compound; system; theory; remark; result
CH3C(O)CHCHC(CC)CC + O → CH2C(O)CHCHC(CC)CC + OH reaction with all species adsorbed on Ru(10-11); -; harmonic transition-state theory on rev-vdW-DF2; "this method missed its lab check on barriers; the barrier may be too low, as DFT didn't follow the whole path; the barrier may be far too high, as the path may not begin at the reactant's lowest pose"; "lg(kf/s⁻¹) at 200 °C, site-normalised, unit coverages -0.3; lg(kf/s⁻¹) at 300 °C, site-normalised, unit coverages 1.9; lg(kf/s⁻¹) at 400 °C, site-normalised, unit coverages 3.5; base-10 logarithm of the per-site reverse rate constant in s⁻¹ at 300 °C and unit coverages 3.1"
a-InGaZnO4 cooled at a rate of 270 × 10¹² K/s; "O atom (bonded to 1 In, 1 Ga and 1 Zn; 3.78 Å from the defect) at interstitial H (charge -1; as a hydroxyl; nearest metals In at 2.7 Å, In at 2.8 Å, Ga at 3.2 Å, In at 3.5 Å and Zn at 3.5 Å)"; r2SCAN meta-GGA; "not checked against measurements; a learned potential made the glass; it may ionize in a larger cell; metals trap two of the electrons, and in HSE06 such forms are almost never as stable as charge +1; without the cell's charged background, about 0.2 eV higher per unit of positive charge; with the core hole its sign may differ"; "initial-state O 1s core-level shift (CLS) from the mean O binding energy in the defect-free film -0.52 eV; initial-state contribution to the O 1s binding energy shift, referenced to the same atom with no defect present -0.35 eV"
SiO2(101) (α-cristobalite, 4.9 single silanols/nm²); "band of the O-H stretch of weakly hydrogen-bonded OH bonded to Si (the higher in wavenumber of 2 such; 2 modes per cell) at the reacting site before the step O-HfCl3* + N2H4 → O-HfCl2(NHNH2)* + HCl (earlier: HfCl4 binds at O-H and loses Cl as HCl), cell area 1.6 nm²"; GGA-PBEsol; such values missed their lab check in r2SCAN+rVV10; intensity-weighted centroid of the harmonic frequencies 3598 1/cm
β-Si3N4(0001) with 6.0 NH2 and 6.0 NH per nm²; etch step (*N)2(*NH)Si(OCH3) + H2O(g) → (*N)2Si(OCH3)(OH)···*NH2 (H2O adding across the Si-N back bond (to *NH)), 1.50 nm² cell; HSE06-D3(BJ)//r2SCAN+rVV10 with a CCSD(T) cluster correction; r2SCAN+rVV10 missed its lab check on barriers; "intrinsic activation barrier (referenced to the adsorbed reactants) 2.12 eV; transition-state energy relative to the separated reactants 1.67 eV; reverse barrier 0.75 eV"
amorphous HfO2; one Ne atom, at one cell's lowest site, centred 1.71 Å from the nearest atom of the undisturbed glass, closest contact Ne to O 2.43 Å; rev-vdW-DF2 on r2SCAN+rVV10 geometries; "not checked against measurements; a learned potential made the glass; bonds of the glass change"; solution energy E_sol (gas-phase reference, negative = bound) 1.21 eV
reaction Ir(CH2CHCH2)(CO)3(g) + AlI3(g) + 1/2 H2(g) → IrAl(s) + CH3CHCH2(g) + 3 CO(g) + 3/2 I2(g); -; ωB97M-V with measured sublimation enthalpies and rev-vdW-DF2's formation energy of the solid; this method missed its lab check; reaction enthalpy at 298 K 1.74 eV
ClF3 adsorbed on Si(111)-(1×1)-H with monolayer H termination of the top Si atoms; molecularly adsorbed at 0.87 per nm²; HSE06-D3//r2SCAN+rVV10; "not checked against measurements; at best metastable, as a reacted form is lower in r2SCAN+rVV10"; ΔE_ads (negative means binding) -0.19 eV
amorphous Al2O3 film surface with an areal OH density of 7.2/nm²; "reaction O-H* + Hf(NMe2)4 → O-Hf(NMe2)3* + HNMe2 (Hf(NMe2)4 = tetrakis(dimethylamido)hafnium) at a full inhibitor layer of acetic acid (bound by AcOH + OH* → C2H3O2* + H2O; 5.4 per nm²), less one molecule per cell,, 1.11 nm² supercell"; r2SCAN+rVV10; "not checked against measurements; from a constrained structure, not a true saddle; one patch of a glass that a learned potential made; the reference layer relaxed to a lower form; the slab has a lower form"; "transition-state energy relative to the separated reactants 1.14 eV; ΔE‡ (from the adsorbed state) 2.20 eV"
polar orthorhombic (Pca21) HfO2 with Sc on 3.12% of the cation sites and Ta on 3.12% of the cation sites; stress-free, one quasi-random Hf30ScTaO64 cell, single domain, axis 1 the long one and 3 along the polarization as counted from fluorite; HSE06 hybrid DFT; not checked against measurements; "piezoelectric tensor element e33 -1.30 C/m2; piezoelectric tensor element e31 -1.96 C/m2; piezoelectric tensor element e32 -1.43 C/m2; piezoelectric tensor element e15 -0.33 C/m2; piezoelectric tensor element e24 0.54 C/m2"
amorphous In-Ga oxide (In:Ga = 1:2); "O atom (bonded to 2 In and 1 Ga; 3.09 Å from the defect) at an O vacancy (charge 0; the missing O was bonded to 1 In and 2 Ga; nearest metals Ga at 1.6 Å, Ga at 1.8 Å, In at 2.2 Å, Ga at 3.2 Å and Ga at 3.5 Å)"; r2SCAN meta-GGA; "such values missed their lab check; a learned potential made the glass"; "¹⁷O quadrupolar coupling constant C_Q 5.33 MHz; EFG asymmetry parameter η 0.55"
an extra Na atom in amorphous TeO2; charge +1, Fermi level at mid-gap, mean over cells' lowest sites; HSE06 on r2SCAN geometries; "not checked against measurements; a learned potential made the glass"; solution energy with a gas-phase Na atom as reference -3.34 eV